{"compound": "NiPdCu2", "space_group": "P4/mmm", "method": "r²SCAN", "volumetric mass density [g/cm3]": 9.95, "crystal binding energy relative to isolated atoms [eV per atom]": 4.13, "electronic density of states at the Fermi level N(EF) [per eV per atom]": 0.63}